| crystal | symmetry | theory | remark | result |
|---|---|---|---|---|
| Sn3AsP2 | I4/mmm | r²SCAN | - | electric field gradient V$_{zz}$ at As -0.72 ×10²¹ V/m²; asymmetry parameter of the electric field gradient at As 0.00; absolute value of eQV_zz/h at the arsenic nucleus 5.44 MHz; highest-frequency As NQR line 2.72 MHz; electric field gradient V$_{zz}$ at P 0.12 ×10²¹ V/m²; asymmetry parameter of the electric field gradient at P 0.00 |
| AlHfIr$_2$ | P4/mmm | r²SCAN | - | number of electrons in occupied 5d states per Ir atom 8.0; Ir 5d-band center vs. E$_F$ (occupied states) -3.65 eV; number of electrons in occupied 5d states per Hf atom 3.0; Hf 5d-band center vs. E$_F$ (occupied states) -4.23 eV; number of electrons in occupied 3p states per Al atom 2.3; Al 3p-band center vs. E$_F$ (occupied states) -4.56 eV |
| O$_5$Sc$_2$Ti | Pnma | r²SCAN | - | mean atomic volume 11.1 Å³/atom |
| SrPdGa3 | Cmcm | r²SCAN | metallic, and in good metals electrons carry most of the heat | Wiedemann–Franz estimate of κ$_e$ at T = 300 K 33 W/mK; K/μ 1.82; speed of sound (longitudinal) 4.42 km s⁻¹; shear sound velocity 2.49 km s⁻¹; Debye sound velocity v$_D$ 2.77 km s⁻¹; θ$_D$ 303 K; κ$_L$,min 0.71 W/mK |
| AlTa$_3$ | Cmcm | r²SCAN | - | imaginary part of the interband dielectric function at 0.5 eV 77; imaginary part of the interband dielectric function at 0.75 eV 50; imaginary part of the interband dielectric function at 1 eV 44; imaginary part of the interband dielectric function at 1.25 eV 40; imaginary part of the interband dielectric function at 1.5 eV 34; imaginary part of the interband dielectric function at 2 eV 25 |
| Cs$_2$F$_6$PuRb | Fm$\bar{3}$m | r²SCAN | - | formation enthalpy -3.39 eV atom⁻¹ |
| Cl$_2$Cu$_2$IK | P2$_1$/m | HSE06 | - | theoretical direct band gap 3.53 eV; theoretical E$_{gap}$ with SO coupling 3.44 eV; theoretical SOC-corrected minimum direct gap 3.44 eV |
| CrHO$_8$Se$_3$ | P2$_1$/c | HSE06 | - | largest sphere-integrated Cr moment magnitude 2.45 μB |
| C$_5$H$_6$N$_2$OSe | P2$_1$/c | r²SCAN | - | r2SCAN E$_g$ w/o SOC 2.54 eV |
| Co$_8$FeS$_8$ | Fm$\bar{3}$m | r²SCAN | - | imaginary part of the interband dielectric function at 3 eV 12; imaginary part of the interband dielectric function at 5 eV 1.9 |
| Al$_3$Cu$_2$La$_2$ | C2/m | r²SCAN | - | electric field gradient V$_{zz}$ at La 21.9 ×10²¹ V/m²; asymmetry parameter of the electric field gradient at La 0.45; absolute value of eQV_zz/h at the lanthanum nucleus 109 MHz; highest-frequency La NQR line 22.9 MHz; electric field gradient V$_{zz}$ at Cu 1.55 ×10²¹ V/m²; asymmetry parameter of the electric field gradient at Cu 0.19 |
| Cs2AuBr4 | P4/mmm | r2SCAN+rVV10 | - | average Cs Bader charge 0.85 e; average Au Bader charge 0.41 e; average Br Bader charge -0.53 e |